- InGaZnO4 (amorphous, quench rate = 270 K/ps), O atom (bonded to 2 In and 1 Ga; 3.96 Å from the defect) at interstitial H (charge -1; as H on metal; nearest metals Ga at 1.6 Å, Ga at 2.2 Å, In at 2.2 Å, Ga at 2.8 Å and Zn at 3.0 Å): HSE06 on r²SCAN geometries (remark: such values missed their lab check; a learned potential made the glass; usually not the lowest form at this charge) ¹⁷O quadrupole coupling constant (C_Q) 5.14 MHz